First-principles data

| crystal | symmetry | method | remark | result |
|---|---|---|---|---|
| SrFeZnGa2 | P4/mmm, No. 123 | r2SCAN | - | average atomic basin volume of strontium from Bader analysis 19.5 Å³; average atomic basin volume of iron from Bader analysis 15.2 Å³; average atomic basin volume of zinc from Bader analysis 21.1 Å³; average atomic basin volume of gallium from Bader analysis 23.2 Å³ |
| Ca5Zn2Al | I4/mcm, No. 140 | r2SCAN | - | PDOS(EF) of calcium 3d orbitals per eV per atom of Ca 0.57; PDOS(EF) of zinc 3d orbitals per eV per atom of Zn 0.006; PDOS(EF) of aluminum 3p orbitals per eV per atom of Al 0.73 |
| Cu6TiTaS8 | P-4m2, No. 115 | r2SCAN | - | interband ε2 at 0.5 eV 2.0; interband ε2 at 0.75 eV 0.34; interband ε2 at 1 eV 0.47; interband ε2 at 1.25 eV 1.6; interband ε2 at 1.5 eV 0.45; interband ε2 at 2 eV 0.90 |
| K3PmDy2Se6 | C2/m, No. 12 | HSE06 | 4f levels left out | calculated smallest direct gap 3.18 eV |
| CsPa2S5 | Immm, No. 71 | r2SCAN+rVV10 | - | principal EFG component Vzz at the Cs site -8.88 ×10²¹ V/m²; asymmetry parameter of the electric field gradient at Cs 0.58; magnitude of CQ(Cs) 0.736 MHz; highest nuclear quadrupole resonance frequency of cesium 0.152 MHz |
| Ca3Al3NbSi2O14 | P321 | r2SCAN | - | modulus of elasticity in shear 50.5 GPa; E 132 GPa; transverse contraction ratio 0.31; density 3.49 g/cm³; bulk modulus −V(∂P/∂V) 111 GPa; universal elastic anisotropy index 0.17 |
| Mg3Ta6O11 | P-3m1, No. 164 | r2SCAN | - | mean atoms-in-molecules (AIM) charge on Mg 1.75 e; mean atoms-in-molecules (AIM) charge on Ta 1.75 e; mean atoms-in-molecules (AIM) charge on O -1.43 e |
| CaIrGaSn | Cmc21, No. 36 | r2SCAN | - | elastic stiffness constant C11 168 GPa; elastic stiffness constant C12 47.5 GPa; elastic stiffness constant C13 91.1 GPa; elastic stiffness constant C22 103 GPa; elastic stiffness constant C23 41.7 GPa; elastic stiffness constant C33 112 GPa |
| Sr3La3YTe8 | R-3m, No. 166 | r2SCAN+rVV10 | - | CIELAB lightness 51; CIELAB a* (+ red, − green) 1; colour coordinate b* -16; colour coordinate C* (CIELAB) 16 |
| Ru3RhAl4 | P4/mmm, No. 123 | r2SCAN | - | formation energy per atom -0.84 eV atom⁻¹ |
| C13H9ClO2 | P-1, No. 2 | r2SCAN+rVV10 | - | E_hull 224 meV atom⁻¹; cohesive energy per atom 5.28 eV atom⁻¹; density 1.53 g/cm³ |
| Zr2ZnGa2 | C2/m | r2SCAN | - | ħω_p 2.79 eV; vF,rms 2.79 ×10⁵ m/s; ρλ 20.0 ×10⁻¹⁶ Ω m²; lowest plasma frequency ωp 2.53 eV; plasma frequency along the direction where it is highest 3.19 eV; electrical resistivity times electron mean free path (ρ·λ) for transport along the best axis 15.8 ×10⁻¹⁶ Ω m² |
| FrGdHgSe3 | Cmcm | r2SCAN+rVV10 | - | n(Gd 5d) per atom summed over filled states 1.8; n(Gd 4f) per atom summed over filled states 7.1; centre of gravity of the occupied Gd 4f states with respect to the top of the valence band -4.58 eV; n(Hg 5d) per atom summed over filled states 9.9; centre of gravity of the occupied Hg 5d states with respect to the top of the valence band -6.62 eV; n(Se 4p) per atom summed over filled states 4.8 |
| Rb2Li5B7O14 | Ama2 | r2SCAN | - | electron density-of-states effective mass 0.62 m_0; Nc at 300 K 1.2e+19 per cm³; splitting between the lowest and second-lowest conduction bands 0.15 eV; mh* 9.1 m_0; hole density-of-states effective mass 8.6 m_0; 300 K effective density of valence-band states NV 6.3e+20 per cm³ |
| Hf5Si3 | P63/mcm, No. 193 | r2SCAN | - | mean atoms-in-molecules (AIM) charge on Hf 1.16 e; mean atoms-in-molecules (AIM) charge on Si -1.94 e |
| ZnMnPa2O8 | C2, No. 5 | r2SCAN | - | mean atoms-in-molecules (AIM) charge on Zn 1.40 e; mean atoms-in-molecules (AIM) charge on Mn 1.99 e; mean atoms-in-molecules (AIM) charge on Pa 3.01 e; mean atoms-in-molecules (AIM) charge on O -1.18 e |
| Ta3V3Pt2 | R32, No. 155 | r2SCAN | - | net spin magnetic moment including spin–orbit interaction 0.62 μB per formula unit |
| MgMn2Ni9 | P4/mmm, No. 123 | r2SCAN | - | magnitude of CQ(Mn) 1.73 MHz; highest nuclear quadrupole resonance frequency of manganese 0.519 MHz |
| Tb3Al | Pm-3m, No. 221 | r2SCAN | - | modulus of elasticity in shear 35.4 GPa; E 86.3 GPa; transverse contraction ratio 0.22; density 7.77 g/cm³; bulk modulus −V(∂P/∂V) 51.3 GPa; universal elastic anisotropy index 0.18 |
| cubic cadmium indium sulfide | - | r2SCAN | - | principal EFG component Vzz at the Cd site 0.00 ×10²¹ V/m²; principal EFG component Vzz at the In site -1.72 ×10²¹ V/m²; asymmetry parameter of the electric field gradient at In 0.00; magnitude of CQ(In) 32.2 MHz; highest nuclear quadrupole resonance frequency of indium 5.36 MHz; principal EFG component Vzz at the S site 2.19 ×10²¹ V/m² |
| ordered CaZr0.5Ti0.5GeO5 | P-1, No. 2 | HSE06 | - | calculated smallest direct gap 5.08 eV; calculated band gap with SOC 4.93 eV |
| Fr2PdAs2 | Cmcm, No. 63 | r2SCAN+rVV10 | - | mean atoms-in-molecules (AIM) charge on Fr 0.73 e; mean atoms-in-molecules (AIM) charge on Pd -0.28 e; mean atoms-in-molecules (AIM) charge on As -0.59 e |
| MnPdPtAl | F-43m, No. 216 | r2SCAN | - | cell volume per atom 14.6 Å3/atom |
| Rb2KGaBi2 | Ibam, No. 72 | r2SCAN+rVV10 shifted to the HSE06 gap | - | calculated onset energy in excess of the band gap Eg 0.16 eV; direct optical absorption onset E_onset at 10 μm⁻¹ 1.32 eV; α at 589 nm (direct transitions only) 29 per μm; limiting efficiency of a 0.5-micrometre-thick solar cell based on the direct absorption spectrum 17.4 % |